Computed values

compound  system  functional  remark  activation energy of the defect diffusion coefficient, charge +1, 100–400 °C [eV]  log₁₀(D₀ / cm² s⁻¹) for charge state +1, 100–400 °C
H interstitial in low-density amorphous InGaZnO4 (5.24 g/cm³)  sample #1, 168 atoms  r²SCAN + transition-state theory  a learned potential made the glass; the activation energy is too high, to judge by measurements  1.34  -1.2
interstitial H in a non-crystalline In-Ga-Zn mixed oxide (In:Ga:Zn = 4:2:3 by moles of metal)  sample #5, 168 atoms  HSE06 + transition-state theory with r²SCAN prefactors  a learned potential made the glass; the activation energy is too high, to judge by measurements; the highest saddle's energy is only estimated  1.50  0.0